1. amorphous SiO2 (4.1 OH/nm²), etch step (*O)2SiF2 + HF(g) → (*O)SiF3 + *OH (HF breaking the Si-O back bond, with a neighbouring group of the surface as the proton's relay), at a site where one Si atom starts bonded to F at 1.58, F at 1.58, O at 1.59, O at 1.61 Å, 1.45 nm² cell: r2SCAN+rVV10 (remark: this method missed its lab check on barriers; one patch of a glass that a learned potential made; one site of one small amorphous model; the surface is metastable, as it has a lower form) energy barrier from the adsorbed state 2.46 eV, TS energy relative to separated reactants 1.82 eV
2. amorphous InGaZnO4 (cooled at 270 K/ps), O atom (neighbours Ga at 1.85 Å (which has 4 O), Ga at 1.96 Å (4 O), Zn at 2.00 Å (4 O); 2.29 Å from the defect) at an O vacancy (charge +2; the missing O was bonded to 1 In, 1 Ga and 1 Zn; nearest metals In at 1.9 Å, Zn at 2.0 Å, Ga at 2.5 Å, Ga at 3.1 Å and Ga at 3.3 Å): r2SCAN with half a core hole (remark: such values missed their lab check; a learned potential made the glass) O K-edge NEXAFS onset shift referenced to the same atom without the defect -0.34 eV, shift in the center of gravity of the O K-edge absorption relative to the same atom without the defect -0.04 eV